rubidium sodium titanium oxide (RbNaTiO3) (No. 15) / r²SCAN+rVV10 / density 3.86 g/cm³ / energy above competing phases -20 meV/atom / cohesive energy 5.28 eV/atom
Cd3Sb2S4Br4 (C2/m) / r²SCAN+D4 / magnetic moment 0.0 μB per atom